{"compound": "Rb2VSeS2", "space_group": "C2/m", "method": "r²SCAN+rVV10", "n-type DOS effective mass [m0]": 2.7, "conduction band effective density of states N_c at room temperature [cm^-3]": 1.1e+20, "splitting between the lowest and second-lowest conduction bands [eV]": 0.48, "effective mass of holes [m0]": 4.2, "valence-band density-of-states effective mass [m0]": 8.2, "effective density of states in the valence band at room temperature [cm^-3]": 5.9e+20}
{"compound": "orthorhombic Ba2TbInS5", "space_group": "Cmc2_1", "method": "r²SCAN+rVV10", "distance between the nearest indium and sulfur atoms [angstrom]": 2.40, "distance between the nearest terbium and sulfur atoms [angstrom]": 2.64, "distance between the nearest barium and sulfur atoms [angstrom]": 3.14}
{"compound": "monoclinic Sc5GeS5", "space_group": "C2/m", "method": "r2SCAN meta-GGA", "elastic constant C44 [GPa]": 46.3, "elastic constant C55 [GPa]": 66.9, "elastic constant C66 [GPa]": 46.8, "elastic constant C15 [GPa]": -12.6, "elastic constant C25 [GPa]": 0.7, "elastic constant C35 [GPa]": 16.5}
{"compound": "ScMnRhPt", "space_group": "F-43m", "method": "r2SCAN meta-GGA", "d(log moment)/d(log volume)": 0.45, "bulk modulus [GPa]": 160}